At the hybrid DFT (HSE06) level, Ga on Zr's site next to N on O's site in monoclinic ZrO2 (P21/c) (charge -1, spin 1/2, on the O site with 3 Zr at a mean 2.09 Å, about C1 symmetry, nucleus: Zr with 6 O at 2.04 to 2.27 Å and 1 N at 2.20 Å, 2.2 Å from the atom with the most spin) (remark: this charge is never the stable one; the isotropic part is numerically unsure by about 3 MHz; the isotropic part lacks core polarization) shows an A(⁹¹Zr) principal value (smallest in magnitude) of 13.2 MHz, an A(⁹¹Zr) principal value (middle in magnitude) of 15.8 MHz and a ⁹¹Zr hyperfine interaction tensor eigenvalue of greatest magnitude of 17.1 MHz.

According to hybrid DFT (HSE06), the (Zr_{Al}–N_{i}) defect complex in wurtzite aluminum nitride (#186) (charge +1, spin 1/2, about C1 symmetry, nucleus: Zr with 6 N at 2.03 to 2.66 Å, part of the defect, 2.06 Å from the atom with the most spin) (remark: the isotropic part is numerically unsure by about 3 MHz; the isotropic part lacks core polarization) has an A(⁹¹Zr) principal value (smallest in magnitude) of 4.43 MHz, an A(⁹¹Zr) principal value (middle in magnitude) of 11.1 MHz and a ⁹¹Zr hyperfine interaction tensor eigenvalue of greatest magnitude of 12.2 MHz.

At the hybrid DFT (HSE06) level, La on Hf's site next to Zr on Hf's site in monoclinic HfO2 (P21/c) (charge 0, spin 1/2, about C1 symmetry, nucleus: Zr with 7 O at 1.97 to 2.27 Å, part of the defect, 3.89 Å from the atom with the most spin) (remark: the isotropic part is numerically unsure by about 3 MHz; the isotropic part lacks core polarization) shows an A(⁹¹Zr) principal value (smallest in magnitude) of -0.02 MHz, an A(⁹¹Zr) principal value (middle in magnitude) of 0.19 MHz and a ⁹¹Zr hyperfine interaction tensor eigenvalue of greatest magnitude of 0.26 MHz.